Calculations on MgCd2ZnO4 in P3m1 with PBEsol yield a lowest optical-branch frequency at the BZ center (negative for an imaginary mode) of 35.52 cm⁻¹.
With PBE+D3(BJ), we obtain for HfSnCl8 in P2 (-3% uniaxial strain along [100]) a first-shell Hf bond distance (max.) of 2.664 Å and an average transverse strain of 0.962 %.
Calculations on KTiPCl in R3m, no. 160 (lattice parameters set to KTiPBr values) with LDA yield a net magnetization of 0.25 μB per atom.
With PET-OMAD-S (machine-learned potential), we obtain for MoSTe in R3m an enthalpy of formation of -0.57 eV per atom.
With PBEsol, we obtain for Y2ScInN4 in R3m an enthalpy of formation of -1.40 eV per atom.
With PBEsol, we obtain for CdZn$_2$PSb in P4mm, no. 99 a density of states within about 0.2 eV of the Fermi energy of 0.365 states/eV per atom.
Calculations on PdPtGeSi in Pmn2$_1$, no. 31 with PBE yield an atomic volume of 16.0 Å³/atom.
With PBEsol, we obtain for ScTaB2 in Pmn21 (+1.5% uniaxial strain along [010]) an atomic volume of 12.0 Å³/atom.